First-principles data

1. tetragonal Sr₂TaMoO₆ (space group I4/m): r2SCAN+U tantalum 5d occupation number per atom 2.4, occupied Ta 5d band centre relative to the VBM -5.41 eV, molybdenum 4d occupation number per atom 4.1, occupied Mo 4d band centre relative to the VBM -3.18 eV, oxygen 2p occupation number per atom 5.1, occupied O 2p band centre relative to the VBM -4.00 eV
2. CsNbMoO6 (space group P3): DFT-r2SCAN cesium 5p occupation number per atom 6.0, occupied Cs 5p band centre relative to the VBM -5.41 eV, niobium 4d occupation number per atom 2.5, occupied Nb 4d band centre relative to the VBM -3.05 eV, molybdenum 4d occupation number per atom 3.3, occupied Mo 4d band centre relative to the VBM -3.94 eV